* amorphous InGaZnO4 of low density (5.24 g/cm³), O atom (neighbours Zn at 1.90 Å (which has 4 O), In at 2.04 Å (4 O), In at 2.15 Å (5 O); 2.36 Å from the defect) at an O vacancy holding one H (charge 0; as H on metal; the missing O was bonded to 2 In and 1 Zn; nearest metals In at 1.8 Å, In at 1.9 Å, Zn at 2.2 Å, Zn at 2.5 Å and In at 3.5 Å): LAK on r2SCAN geometries (remark: a learned potential made the glass; this form is never the stable one in HSE06) s contribution to the local spin moment in the PAW sphere 0.005 electrons, p-projected spin density integrated over the atomic PAW sphere 0.083 electrons